Simulation summary

monoclinic Sr2PbB3P3O15 (C2) by r²SCAN -> formation energy -2.74 eV per atom
tetragonal BaAg2SiSe4 (I-42m) by GGA-PBEsol -> formation energy -0.77 eV per atom
VIr2Zn (P4/mmm) by r²SCAN+SOC -> formation energy -0.45 eV per atom
Sc2NiCu6 (C2/m) by r²SCAN -> formation energy -0.16 eV per atom